According to r²SCAN+rVV10, ScTe5Y4 in I4/m, tetragonal has a volume per atom of 28 A^3/atom. At the DFT-r2SCAN level, Mn2Pd5Ga in Pbam shows a volume per atom of 15 A^3/atom. According to DFT-r2SCAN, Rh5WZn4 in P4/mmm, tetragonal has a volume per atom of 14 A^3/atom. At the r²SCAN+U level, CeCl6K2Na in P2_1/c, monoclinic shows a volume per atom of 30 A^3/atom.